formula; symmetry; method; result
chalcopyrite CuAlS2; -; r2SCAN+rVV10; formation energy per atom -0.97 eV atom⁻¹
Li6Nb4Mn5H30; No. 79; DFT (r2SCAN); V/N 6.7 A^3/atom